| formula | space group | theory | result |
|---|---|---|---|
| Ca4IrO6 | R-3c, rhombohedral | r²SCAN | formation energy per atom -2.60 eV/atom |
| Nb3Ni2 | I4/mmm, tetragonal | r²SCAN+rVV10 | net magnetic moment μ 0.00 μB/atom |